{"compound": "InGa3C6N12", "space_group": "R3", "method": "PBE+D4", "remark": "doubtful: it includes the strain energy of another functional's geometry", "mixing enthalpy with respect to R-3c Ga2C3N6 and R-3c In2C3N6 [meV/atom]": 9.201}